According to transition-state theory on rev-vdW-DF2//r2SCAN+rVV10 (no better than guessing on published processes), the initial uptake of HfCl4 after the inhibitor bis(dimethylamino)dimethylsilane (100 Pa; a layer with a one-molecule gap in each cell wherever it stays) on amorphous Si3N4 with 4.3 NH2 and 4.3 NH per nm² versus amorphous SiO2 with 4.1 OH per nm² (precursor at 10 Pa) (remark: this method missed its lab check on sticking probabilities; first steps on ideal surfaces, not a film's selectivity; one patch of a glass that a learned potential made; the slab has a lower form; this approach missed its lab check on selectivity; uptake on Si3N4 may be too high; uptake on SiO2 may be too high) has a log10 of the uptake rate on Si3N4 over that on SiO2 (150 °C) of 2.3 and a log10 of the uptake rate on Si3N4 over that on SiO2 (250 °C) of 2.8.